Simulation summary

MnSe (I4̄m2) was studied in WC, where its magnetization M equals 0.00 μB per atom.